First-principles data

gallium nitride, defect pair of substitutional As on the N site and substitutional Ca on the Ga site, charge 0, spin 1/2, about C3v symmetry, nucleus: Ga with 3 N at 1.91 to 1.95 Å and 1 As at 2.28 Å, 2.28 Å from the atom with the most spin, mean of 3 alike
functional: PBEsol on HSE06 geometries
remark: the isotropic part lacks core polarization
⁶⁹Ga isotropic hyperfine coupling: -35.6 MHz
b(⁶⁹Ga) (axial hf term, A∥ = a + 2b): 2.51 MHz